Computed values

| Formula | Space group | Theory | Reaction energy ΔE_rxn for decomposition releasing Se(s) [eV per Se atom] |
|---|---|---|---|
| MgAl2Se4 | Pnma | r²SCAN+rVV10 | 1.70 |